Computed values

When a vacuum-separated Hf0.5Zr0.5O2 (111) slab containing 6 cation layers and constructed from the monoclinic structure (space group P21/c) (Hf and Zr in alternate planes, bare, doped with 1 Sr for Hf and 1 O vacancy per 49 Å² cell, dopants in the middle layers) is calculated with PBEsol on r2SCAN+rVV10 geometries (remark: not checked against measurements), the E_sol vs. SrO (rock salt, consumed) and HfO2 (monoclinic, released) is 1.340 eV per Sr and the size of the change in the vacuum-level discontinuity caused by doping is 0.32 eV.